Simulation summary

Crystal	Space group	Case	Functional	Remark	Result
MoSi2	I4/mmm, #139	Ni diffusing interstitially	optB86b-vdW on r²SCAN geometries	not checked against measurements; may not be converged with the cell's size	transition-state solution energy of Ni, highest saddle, vs. elemental bulk Ni 5.04 eV
vapor-phase conversion of RhH(CO)3 into RhH2Cl(CO)3 via HCl oxidative addition	-	-	PBE0-D3(BJ)//ωB97X-D3(BJ)	the same calculation in ωB97M-V missed its lab check on activation energies	enthalpy of the singlet transition state relative to the separated reactants at 298 K 43.1 kJ mol⁻¹